FeCo6 [C2/m, #12] / r2SCAN / formation energy per atom -0.1 eV atom⁻¹
Cs2CeO3 [Cmc21, #36] / G₀W₀@r2SCAN / calculated Eg,dir − Eg (G0W0, no excitonic effects) 0.00 eV
CuCdGaS3 [Cm] / r2SCAN / formation energy per atom -0.7 eV atom⁻¹
TaRu7 [P-6m2, #187] / PBEsol / magnetization M 0.0 Bohr magnetons per atom